formula & functional & remark & energy of the surface-bond-breaking configuration relative to the lowest-energy intact configuration [eV] \\
\hline
tungsten cluster (2 atoms) on SiO$_{2}$ (α-cristobalite, (101) surface, 4.9 Si-CH$_{3}$ per nm²) & r²SCAN+rVV10 & this method missed its lab check; reactions weren't searched for, so a lower one may exist & -0.80 \\
5-atom Al cluster on the bare RuO$_{2}$(110) surface & PBEsol & the slab's magnetism may be an artefact; the same calculation in r2SCAN+rVV10 missed its lab check; reactions weren't searched for, so a lower one may exist & -4.46 \\